Within DFT-r2SCAN, K2Sn2Ge2O7 [P-3m1] is found to have an EFG V_zz (K) of 0.64 ×10²¹ V/m², a potassium electric field gradient (EFG) asymmetry parameter of 0.00, an absolute value of eQV_zz/h at the potassium nucleus of 0.937 MHz, a highest K NQR frequency of 0.469 MHz, an EFG V_zz (Sn) of -25.8 ×10²¹ V/m² and a tin electric field gradient (EFG) asymmetry parameter of 0.00.
Rb6KO4 [P6_3mc] was studied in r2SCAN+rVV10, where its EFG V_zz (K) equals -0.93 ×10²¹ V/m², its potassium electric field gradient (EFG) asymmetry parameter equals 0.90, its absolute value of eQV_zz/h at the potassium nucleus equals 1.36 MHz and its highest K NQR frequency equals 0.764 MHz.
Pd5SbP [P4/mmm] was studied in DFT-r2SCAN, where its EFG V_zz (Sb) equals 5.18 ×10²¹ V/m², its antimony electric field gradient (EFG) asymmetry parameter equals 0.00, its absolute value of eQV_zz/h at the antimony nucleus equals 68.0 MHz, its highest Sb NQR frequency equals 20.4 MHz, its EFG V_zz (P) equals 0.69 ×10²¹ V/m² and its phosphorus electric field gradient (EFG) asymmetry parameter equals 0.00.
Within DFT-r2SCAN, Zr2Ni2GaBi [I-42d] is found to have an EFG V_zz (Bi) of 8.43 ×10²¹ V/m², a bismuth electric field gradient (EFG) asymmetry parameter of 0.00, an absolute value of eQV_zz/h at the bismuth nucleus of 86.0 MHz and a highest Bi NQR frequency of 14.3 MHz.